Computed values

With HSEsol, we obtain for LuAgO2 [P63/mmc] a theoretical minimum direct band gap of 4.064 eV. With HSE06, we obtain for orthorhombic HgAs₂ [Pna2₁] (at the lattice parameters of ZnAs₂) a theoretical minimum direct band gap of 1.357 eV. Calculations on Sr3CaO4 [Pm-3m] with r2SCAN yield a theoretical minimum direct band gap of 3.823 eV. Calculations on LaCdPTe [R-3m] with HSE06 yield a theoretical minimum direct band gap of 1.015 eV.